Compound & Space group & Method & Remark & Ratio of bulk modulus to shear modulus & Longitudinal acoustic velocity [km s⁻¹] & Shear wave velocity [km s⁻¹] & v$_m$ [km s⁻¹] & Θ$_D$ [K] & Lower limit of lattice thermal conductivity [W/mK] \\
\hline
Ru3PdGa4 & Pmmm & DFT-r2SCAN & metallic, and in good metals electrons carry most of the heat & 2.14 & 5.70 & 3.06 & 3.42 & 426 & 1.2 \\
orthorhombic Sr$_2$YCo$_2$GaO$_7$ & Ima2 & r2SCAN+U & - & 2.46 & 5.66 & 2.90 & 3.25 & 408 & 1.1 \\